Calculated properties

1. low quartz (silicon dioxide), nitrogen-on-oxygen substitution complexed with interstitial lithium (N_O–Li_i), charge 0, atom: N with 2 Si at 1.63 Å and 1 Li at 1.93 Å, part of the defect: DFT-r2SCAN net Bader charge on N in the ground state -2.26 e
2. amorphous InGaZnO4 cooled from the melt at 3 K/ps, O atom (neighbours Ga at 1.85 Å (which has 3 O), Ga at 1.93 Å (4 O), Ga at 1.94 Å (4 O); 3.0 Å from the defect) at an O vacancy (charge +1; the missing O was bonded to 1 In and 2 Ga; nearest metals Ga at 1.8 Å, Ga at 2.0 Å, In at 2.5 Å, In at 3.2 Å and Ga at 3.7 Å): HSE06 on r²SCAN geometries (remark: not checked against measurements; a learned potential made the glass; this form is never the stable one in HSE06) isotropic hyperfine interaction constant of the ¹⁷O nucleus -39.7 MHz, principal value of A(¹⁷O) with the smallest magnitude -29.8 MHz, principal ¹⁷O HFCC (middle in magnitude) -30.3 MHz, ¹⁷O HFC tensor principal value of greatest magnitude -59.0 MHz
3. monoclinic hafnia, carbon-on-oxygen substitution (C_O), at the O site with 4 Hf neighbors (average distance 2.20 Å), spin moment 1 μB in the -1 charge state and 0 μB in the -2 charge state: HISS (remark: one charge is never the lowest (negative U); this method missed its lab check) (-/2-) defect level above the top of the valence band 3.68 eV, (-/2-) defect level below the bottom of the conduction band 2.90 eV
4. Si(001)-(2×1) with all other surface sites capped by H, reaction SiHCl3(g) → SiCl3* + H* (dissociative adsorption) at neighbouring atoms of two dimers in one row (bare Si and bare Si), A = 2.36 nm² per surface cell: transition-state theory on r²SCAN+rVV10 (remark: this method missed its lab check on barriers) lg(r/s⁻¹) per free surface site, gas → TS, 1 Torr, 400 °C 3.2, lg(r/s⁻¹) per free surface site, gas → TS, 1 Torr, 600 °C 3.0, lg(r/s⁻¹) per free surface site, gas → TS, 1 Torr, 800 °C 2.9, lg(r/s⁻¹) per free surface site, gas → TS, 1 Torr, 1000 °C 2.8, log k (base 10, s⁻¹) referenced to the adsorbed state, T = 400 °C 11.8, log k (base 10, s⁻¹) referenced to the adsorbed state, T = 600 °C 11.9
5. P impurity at the bcc Mo Σ5 (210)[001] symmetric tilt GB, occupying Mo lattice sites, 1.13 solutes per nm²: DFT-r2SCAN minimum P-Mo internuclear distance 2.44 Å, Bader charge of the P solute -1.22 e, expansion normal to the boundary relative to the clean boundary -0.04 Å